Simulation summary

[HSE06 with spin-orbit coupling] MgGe2Te3 (P-3m1): computed energy band gap = 0.50 eV